Computed values

[r2SCAN meta-GGA] TiN (100) (remark: on (100), O next to Ti, H to N): E_ads(dissociated H2O, adjacent fragments, r2SCAN) = -0.44 eV
[the study of a defect (r2SCAN, against HSE06's band edges)] Mg2ZrO4 [C2/m], interstitial Al: E_form (mid-gap Fermi level, growth conditions favoring the defect) = -1.33 eV, interstitial E_f at EF = Eg/2 (elemental chemical potential) = -1.88 eV
[r2SCAN meta-GGA] SrPdGe3 (100) [I4mm]: E_surf = 0.76 J/m2
[r2SCAN+rVV10] Bi4Te5S [Cm]: enthalpy of formation = -0.27 eV per atom
[r2SCAN+U+rVV10] W17O47 [P2/m] (remark: the magnetic order is undecided): magnetization M = 0.07 μ_B/atom
[r2SCAN meta-GGA] antiperovskite Ce3AlN: elongation of the equilibrium crystal habit = 1, flatness of the equilibrium crystal shape = 1, percentage area of the main crystallographic form in the equilibrium habit = 56 %, surface energy weighted by Wulff facet area fractions = 1.062 J/m2, formation energy of a 5 nm nanoparticle = -0.675 eV per atom, Wulff shape sphericity Ψ = 0.93
[r2SCAN meta-GGA] CaAg10Al2 [C2/m]: ρ = 8.18 g/cm^3, E_compound − E_competing phases = -2 meV atom⁻¹, cohesive energy = 3.05 eV per atom, DOS(EF) = 0.32 per eV per atom
[r2SCAN meta-GGA] BaMgSn2 (011) [Pnma]: work function = 3.10 eV
[r2SCANh] Ca6TiO8 [Fm-3m]: calculated minimum vertical gap between the valence and conduction bands = 4.92 eV, ρ = 3.33 g/cm^3, E_compound − E_competing phases = 14 meV atom⁻¹
[r2SCAN+rVV10] LiAl5O8 [F-43m]: V/N = 8.8 A^3/atom
[HSE06 hybrid DFT] BaTeO3 [P2_1/m]: static dielectric constant = 15.9 [experiment: BaTeO3 (phase not stated): static permittivity = 10 (ceramic, microwave frequency)]
[r2SCAN+rVV10] 1:2 ordered perovskite Ba3MgNb2O9: elongation of the equilibrium crystal habit = 1, flatness of the equilibrium crystal shape = 1.231, percentage area of the main crystallographic form in the equilibrium habit = 52 %, surface energy weighted by Wulff facet area fractions = 1.29 J/m2, formation energy of a 5 nm nanoparticle = -3.147 eV per atom, Wulff shape sphericity Ψ = 0.93